formula	symmetry	case	method	remark	result
(10-10) facet of LaCl$_{3}$	-	reaction La(OH)2* + Cl* + H2O(g) → La(OH)3* + HCl(g) at a top La atom (originally bonded to 8 Cl), surface area of 1.96 nm² per cell	HSE06-D3(BJ)//r2SCAN+rVV10	not checked against measurements	reaction energy for uptake of the ligand 0.70 eV
interstitial Cl in amorphous InGaZnO4	-	at a site where it rests at charge -1 as a chloride ion, with Cl bonded to Ga at 2.47 Å, In at 2.67 Å, Zn at 2.76 Å, In at 2.97 Å, Fermi level at the conduction band minimum, against ½Cl2	r²SCAN	a learned potential made the glass; not checked against measurements; one site in one model	E^f (q = -1) -0.96 eV
[Co(C$_{2}$H$_{3}$O$_{2}$)$_{3}$(H$_{2}$O)$_{3}$]⁻ in aqueous solution	-	octahedral, quartet, ligand bound by 3 carboxyl O; ligand, in any protonation state: acetate	ωB97M-V/SMD//B3LYP-D4 with no outer waters	-	IAO charge on Co 1.39 e; mean intrinsic atomic orbital charge per acetate ligand -0.77 e; average intrinsic atomic orbital (IAO) charge per coordinated water molecule -0.03 e; IAO partial charge of the most positively charged hydrogen atom 0.414 e; Co spin population 2.79
reaction Rh(EtCp)(chd)* → Rh(cyclo[CH2CHCHCHCHCH])(EtCp)* + H* on Rh(211) precovered with 7.9 NH per nm²	-	1.78 nm² cell, chd: 1,3-cyclohexadiene	r2SCAN+rVV10//rev-vdW-DF2	the same calculation in rev-vdW-DF2 missed its lab check on clean surfaces' barriers; the slab's lower magnetic state isn't used	activation energy (E$_{a}$) relative to the adsorbed reactant state 1.79 eV; transition-state energy relative to the gas-phase reactant 0.40 eV
monoclinic HfO2	P21/c	Sr on Hf's site next to a vacancy of O, on the O site with 3 Hf neighbours at a mean 2.08 Å, net spin 0 μB at charge +2 and 1 μB at charge +1, in a metastable form at charge +2	HSE	may be a broken-symmetry spin state; one charge is never the lowest (negative U)	configuration-coordinate difference ΔQ between the q = +2 and q = +1 equilibrium geometries 5.47 amu^½ Å; maximum displacement of any atom between the q = +2 and q = +1 geometries 0.27 angstrom
CH$_{3}$CHCH* → CH$_{3}$CCH* + H* step on the (101) face of Al/Cu-terminated θ-CuAl$_{2}$	-	-	r2SCAN+rVV10//rev-vdW-DF2	not checked against measurements	ΔE of reaction with adsorbates at infinite separation 0.17 eV
non-crystalline In-Ga oxide of metal composition In:Ga = 1:1	-	O atom (bonded to 4 In; 3.91 Å from the defect) at interstitial H (charge -1; as H on metal; nearest metals In at 1.7 Å, Ga at 2.7 Å, In at 2.8 Å, Ga at 2.8 Å and Ga at 3.4 Å)	LAK on r2SCAN geometries	such values missed their lab check; a learned potential made the glass; usually not the lowest form at this charge	¹⁷O C_Q -2.39 MHz
Sc/Mo co-doped tetragonal HfO$_{2}$ (P42/nmc) with 12.5% Sc and 6.25% Mo on the cation sites	-	zero external stress, random alloy modelled by one Hf$_{26}$Sc$_{4}$Mo$_{2}$O$_{64}$ SQS	HSE	not checked against measurements; the tetragonal cell is distorted, and is tetragonal only on average	tr(ε$_{∞}$)/3 4.52
an extra Ca atom in amorphous HfO2	-	charge +2, mean over cells	PBEsol on r2SCAN geometries	not checked against measurements; a learned potential made the glass; a lower path may be missing	barrier to diffuse 10 Å from its lowest-energy site 3.68 eV
GaAs	-	Ti interstitial, charge +1, spin 3/2, about Td symmetry, nucleus: Ti with 4 Ga at 2.63 Å and 6 As at 2.85 Å, part of the defect and with the most spin	PBEsol on HSE06 geometries	transition-metal guests' couplings missed their lab check; the orbital term is left out, and may be large	⁴⁷Ti anisotropic hyperfine coupling b (A∥ = a + 2b) 0.00 MHz
polar orthorhombic (Pca21) Hf$_{0.75}$Zr$_{0.25}$O$_{2}$ with Ge on 6.25% of the cation sites	-	0 GPa, one Hf$_{23}$Zr$_{7}$Ge$_{2}$O$_{64}$ quasirandom supercell, lowest of the unconstrained ferroelectric switching paths found, 32 formula units	HSE06 on r2SCAN+rVV10 geometries	not checked against measurements	polarization reversal barrier 24.6 meV per formula unit
amorphous In-Zn oxide (In:Zn = 1:3)	-	O atom (bonded to 2 In and 2 Zn; to 3 In and 2 Zn without the defect; 3.26 Å from the defect) at an O vacancy (charge +2; the missing O was bonded to 1 In and 3 Zn; nearest metals Zn at 2.3 Å, In at 2.3 Å, Zn at 2.6 Å, Zn at 2.7 Å and Zn at 2.7 Å)	HSE06 on r2SCAN geometries	such values missed their lab check; a learned potential made the glass	¹⁷O C_Q 0.98 MHz
monoclinic Ga$_{2}$O$_{3}$	-	P incorporated on the O sublattice, O site, CN = 4 (Ga), d$_{avg}$ = 2.01 Å, M = 1 μB (q = +4), 0 μB (q = +3)	HSE	it has rearranged away from the named sites; one charge is never the lowest (negative U); the same atoms are lower as another defect; an unsure charge correction; such values missed their lab check	energy released on relaxing charge state +4 from the equilibrium geometry of charge state +3 to its own 1.31 eV; energy released on relaxing charge state +3 from the equilibrium geometry of charge state +4 to its own 1.89 eV
(2×2)-O_hcp/Ru(0001) at θ_O = 0.25	-	intact adsorbed SOCl2, coverage = 0.99/nm2	r2SCAN on r2SCAN+rVV10 geometries	at best metastable, as a reacted form is lower	work function with the adsorbate present 5.09 eV
otherwise uncovered (11-20) surface of InN	-	reaction NH2* → NH* + H* (decomposition of an adsorbed fragment; the group's H moves to a surface N atom that is three or more bonds from its site, and its N atom bonds to a surface In atom that is two bonds from its site) at two bonded surface atoms (In-NH2 and N-H), A = 1.40 nm² per surface cell	HSE06-D3(BJ)//r2SCAN+rVV10	not checked against measurements; its electronic state is in doubt	ΔE$_{rxn}$, product at the best site found 0.88 eV
Al2O3 on 4H-SiC(0001)	-	O atom (bonded to 3 Al at 1.79 to 1.96 Å; 4.8 Å from the defect's centre; 4.0 Å into the amorphous Al2O3 from the interface at the C face (000-1) of 4H-SiC) at an O vacancy (charge -2; 1.8 Å into the amorphous Al2O3 from the interface at the C face (000-1) of 4H-SiC) in a stack	HSE	one small model of the interface	q$_{IAO}$(O) in the ground state -0.88 e
beta-Si$_{3}$N$_{4}$ (0001) surface bearing 6.0 NH$_{2}$ and 6.0 NH per nm²	-	etch step (*N)SiF3 + HF(g) + H2O(g) → *NH + H2O(g) + SiF4(g) (HF breaking the last Si-N back bond, with H2O as the proton's relay; once the site has reacted with 2 HF; the site also has a dative bond), surface area of 1.50 nm² per cell	transition-state theory on r2SCAN+rVV10	this method missed its lab check on barriers; the reference surface relaxed to a lower form	base-10 logarithm of the forward rate constant in s⁻¹ at 25 °C, with the adsorbed state as the initial state -8.1; base-10 logarithm of the forward rate constant in s⁻¹ at 250 °C, with the adsorbed state as the initial state 0.9; base-10 logarithm of the forward rate constant in s⁻¹ at 600 °C, with the adsorbed state as the initial state 5.7
SiO2 on Si(001) (model 4)	-	Si atom (bonded to 4 O at 1.53 to 1.69 Å; 1.5 Å from the defect's centre; 8.0 Å into the amorphous SiO2 from the other interface) at an O dangling bond (backed by one Si) (charge -1; 7.5 Å into the amorphous SiO2 from the interface) in a stack	r2SCAN ΔSCF on HSE06 geometries	atoms' shifts narrowly missed their lab check; one small model of the interface; the frozen core made Si's shifts 12% too large in test molecules; includes this model's interface dipole	Si 2p CLS vs. the average BE inside defect-free Si 1.06 eV
non-crystalline Ga-Zn oxide of metal composition Ga:Zn = 1:5	-	O atom (bonded to 1 Ga and 2 Zn; 2.75 Å from the defect) at an O vacancy holding one H (charge -1; as H on metal; the missing O was bonded to 4 Zn; nearest metals Zn at 1.6 Å, Zn at 1.7 Å, Zn at 1.7 Å, Zn at 2.2 Å and Zn at 3.5 Å)	r²SCAN	not checked against measurements; a learned potential made the glass; metals trap two of the electrons, and in HSE06 such forms are almost never as stable as charge +1; without the cell's charged background, about 0.2 eV higher per unit of positive charge; with the core hole its sign may differ	O 1s binding energy shift in the initial-state approximation, relative to the O mean in the pristine film -0.48 eV; O 1s BE shift (initial state only, same atom, defective minus pristine) -0.28 eV
HfH(NH)F(a) → HfH(NH)(a) + F(a) on HfN(100)-Hf/N	-	-	r2SCAN+rVV10//rev-vdW-DF2	this method puts whole depositions too far uphill	ΔE of reaction with adsorbates at infinite separation 0.33 eV
CH$_{3}$NC(CH$_{3}$)NCH$_{2}$* → CH$_{3}$NC(CH$_{3}$)N* + CH$_{2}$* on the Sc/Si-terminated ScSi(010) surface (lattice parameters c < a < b)	-	-	RPBE//rev-vdW-DF2	-	activation energy (E$_{a}$) relative to the adsorbed reactant state 1.29 eV; transition-state energy relative to the gas-phase reactant -0.90 eV
α-cristobalite SiO2(101) with 4.9 single silanols per nm²	-	etch step (*CH2)Si(CH3)3 + HCl(g) → *CH3 + SiCl(CH3)3(g) (HCl breaking the last Si-C back bond), 1.63 nm² cell	HSE06-D3(BJ)//r2SCAN+rVV10	r2SCAN+rVV10 missed its lab check on barriers	energy barrier from the adsorbed reactants to the transition state 1.06 eV; barrier height relative to the separated reactants 0.72 eV; backward barrier from the surface-bound products 2.17 eV; largest forward energy span between any two states of the reaction profile, including desorption 1.06 eV
trisilylamine adsorbed on fluorinated bixbyite In2O3(111), with 3.4 bridging F per nm²	-	coverage 0.56 per nm², reacted: split into Si3NH8 (on O) and H (on O), 1 Si-H bond opened	r2SCAN+rVV10	not checked against measurements; electrons probably enter the slab's conduction band, so it's sensitive to the cell and method; other products may be lower	reactive chemisorption energy, gas-phase reference (negative = exothermic) -2.21 eV
Sn_4/O-TiN(111) (full O layer on the next N sites)	-	unreacted on the surface	RPBE	the same calculation in r2SCAN+rVV10 missed its lab check; an idealized termination	ΔE(upright or heaped − flat-lying) 0.82 eV